Computed values

DFT (r2SCAN) gives Ba3Mn4Hg2As4 [P-3m1] a net spin moment of 0.0 μB per atom.
r²SCAN+rVV10 gives Al2TiTe5 [Cmcm, orthorhombic] a net spin moment of 0.0 μB per atom.
DFT (r2SCAN) gives Sc2Re [Fd-3m, cubic] (remark: the magnetic order is undecided) a net spin moment of 0.0 μB per atom.
r²SCAN+U gives vanadium antimonate (VSbO4) [I41md, tetragonal] (remark: not an altermagnet) a degree of spin polarisation of a current flowing in the best direction of 0.00 %, a largest altermagnetic band splitting of 0.00 eV and an average altermagnetic spin splitting of 0.000 eV.
the RPA on formation and cohesion (on r²SCAN's orbitals) predicts that Sr7Sn(BO3)6 [R-3] (remark: from white Sn) has a RPA-calculated E_form of -3.00 eV atom⁻¹.
DFT (r2SCAN) gives Mg2SnGeP4 [Pc] a net spin moment of 0.0 μB per atom.
r²SCAN+rVV10 gives BNO4 [P21/c, monoclinic] a ρ_calc of 2.08 g cm⁻³, a signed distance to the hull of all other phases (positive above) of 35 meV/atom and a cohesion energy of 4.91 eV atom⁻¹.
DFT (r2SCAN) gives GaHf2O4 [P1, triclinic] an enthalpy of formation of -3.2 eV atom⁻¹.
derived from VASP (r²SCAN) and from the RPA on formation and cohesion (on r²SCAN's orbitals) predicts that CoCuGa3 [P3m1, trigonal] has a formation energy difference (RPA − DFT) of -0.04 eV atom⁻¹.
r²SCAN+rVV10 gives bismuth disulfide (BiS2) [Cmc21, orthorhombic] a volume of 24 Å^3/atom.
As measured, Fe2O3 (R-3c) has a saturation moment per atom of 0.002 μB (α (hematite), in a saturating field, along perpendicular to [111], weak ferromagnetic moment of canted antiferromagnet). hybrid DFT (HSE06) gives α-iron(III) oxide a net spin moment of 0.0 μB per atom.
DFT (r2SCAN) predicts that the Cs2CdGe4 (001) surface [Fddd, orthorhombic] has an ionization energy of 3.0 eV.
DFT (r2SCAN) gives GaSi2 [C2/c, monoclinic] a ρ_calc of 3.45 g cm⁻³, a signed distance to the hull of all other phases (positive above) of 39 meV/atom, a cohesion energy of 4.02 eV atom⁻¹ and a DOS at the Fermi level of 0.11 per eV per atom.
DFT (r2SCAN) predicts that La3V4O12 [Pm, monoclinic] has a net spin moment of 0.0 μB per atom.
DFT (r2SCAN) predicts that TiMnRuAl [F-43m, cubic] has a K0 of 135 GPa.
DFT (r2SCAN) gives LaNb2O6 [Pnma] an elastic shear modulus of 78 GPa and a modulus of elasticity of 203 GPa.
hybrid DFT (HSE06) predicts that Bi6IrO12 [R-3, rhombohedral] has a computed energy band gap of 1.1 eV.
DFT (r2SCAN) gives InHf3N5 [P21/m] an enthalpy of formation of -1.4 eV atom⁻¹.
DFT (r2SCAN) gives WCu [P4/nmm] a ρ_calc of 14.95 g cm⁻³, a signed distance to the hull of all other phases (positive above) of 282 meV/atom, a cohesion energy of 5.65 eV atom⁻¹ and a DOS at the Fermi level of 0.50 per eV per atom.
DFT (r2SCAN) gives Cu2RhTiO6 [P-1, triclinic] a net spin moment of 0.0 μB per atom.
r²SCAN+U gives ZrTiO3 [Cc, monoclinic] a signed distance to the hull of all other phases (positive above) of 75 meV/atom.
DFT (r2SCAN) gives CaCSbF [Pm, monoclinic] an enthalpy of formation of -1.8 eV atom⁻¹.
DFT (r2SCAN) predicts that Ca3RuInP4 [P2/m, monoclinic] has a volume of 23 Å^3/atom.
DFT (r2SCAN) predicts that AlGe4 [I41/a, tetragonal] has a ρ_calc of 4.51 g cm⁻³, a signed distance to the hull of all other phases (positive above) of 92 meV/atom, a cohesion energy of 3.73 eV atom⁻¹ and a DOS at the Fermi level of 0.38 per eV per atom.